DFT (r2SCAN) run on oxygen vacancy in amorphous indium–gallium oxide (In:Ga atomic ratio 1:1), mean over sites (remark: a learned potential made the glass; not checked against measurements) finished: lowest single-hop vacancy migration barrier, charge +2 = 0.70 eV
DFT-PBEsol run on single Ru adatom at an A step (with a square microfacet), with Sn in every third site of its edge, of Ru(0001) (remark: the adatom is metastable, as it's lower once it enters or rearranges the surface; functionals disagree on its spin; the added element's arrangement is assumed) finished: shortest distance to an Ru atom at the bottom of the step = 2.45 angstrom, Bader charge at the foot of the step = -0.03 e, absolute Hirshfeld spin magnetic moment at the base of the step = 0.00 μB
r2SCAN+rVV10 run on polar orthorhombic (Pca21) Hf0.5Zr0.5O2 with Dy on 18.8% of the cation sites and compensating vacancies on 4.69% of the O sites, stress-free, one quasi-random Hf13Zr13Dy6O61 cell (remark: the polar phase is strongly distorted; a more distorted form of the stress-free polar phase is lower) finished: density ρ = 8.200 g/cm^3, effective polar phonon wavenumber = 264 cm⁻¹
ωB97M-V/SMD//B3LYP-D4 run on the aqueous cleavage of the Ti-N bond of Ti(NH2)3-NHTi(NH2)3 (a cluster model of a nitrogen-rich nitride of Ti) by H2O2 (keeping its O-O bond), 3 further explicit waters, etchant at 1 mol/L, a path on which the metal first binds the new group (remark: this method missed its lab check; in ωB97M-V/SMD it lies below a neighboring minimum, so is no barrier from that side; includes the metal's uptake of water; the metal may hold too few waters; forms with a further bridge, which can be much lower, were left out) finished: ΔG_TS1 referenced to the separate reactants (Ti–O bond making and H transfer, T = 25 °C) = -353.2 kJ/mol